Computed values

[ωB97M-V//ωB97X-D3(BJ)] gaseous IrS3, name: iridium trisulfide (remark: not checked against measurements; unsure, as CCSD(T) disagrees; the double hybrid and the other functionals disagree; spin-contaminated): vertical IE = 8.81 eV
[DD-PBE0 on HSE06 geometries] β-Si3N4 [P63/m], C on N's site next to P on Si's site, charge +1, spin 1/2, on the N site with 3 Si at a mean 1.73 Å, about Cs symmetry, nucleus: N with 3 Si at 1.73 to 1.75 Å, 2.82 Å from the atom with the most spin, mean of 2 alike: isotropic part of the nitrogen-14 hyperfine tensor = 7.42 MHz, dipolar hyperfine coupling T of ¹⁴N (A∥ = A_iso + 2T) = 3.99 MHz, quadrupolar coupling constant CQ for nitrogen-14 = -1.83 MHz, net unpaired spin inside the atomic Voronoi polyhedron = 0.070 electrons
[PBEsol (partly with r²SCAN force constants) + T-matrix and Boltzmann transport] diamond (C), substitutional F atom (F_C), uncharged, spin moment 1 μB per defect, 1e20 defects per cm³ (remark: the same calculation in r2SCAN missed its lab check; leaves out scattering by the defect's spin or reorientation; from a small supercell, whose images affect the defect strongly): average phonon-defect scattering rate at 4 THz due to force-constant changes only = 0.65 ns⁻¹, average phonon-defect scattering rate at 6 THz due to force-constant changes only = 4.2 ns⁻¹, average phonon-defect scattering rate at 8 THz due to force-constant changes only = 24 ns⁻¹, average phonon-defect scattering rate at 12 THz due to force-constant changes only = 200 ns⁻¹, average phonon-defect scattering rate at 16 THz due to force-constant changes only = 140 ns⁻¹, average phonon-defect scattering rate at 24 THz due to force-constant changes only = 120 ns⁻¹
[DFT (PBEsol)] Sr-site-substituted SrTiO3 in the perovskite structure (3 Ca per 8 f.u.), one quasi-random atomic arrangement, vanishing stress tensor, symmetry Pm, pseudo-cubic axes a, b, c from shortest to longest (remark: the same calculation in PBEsol on the r2SCAN+rVV10 structure missed its lab check): ε∞,aa = 6.21, high-frequency dielectric constant along b = 6.18, high-frequency dielectric constant along c = 5.99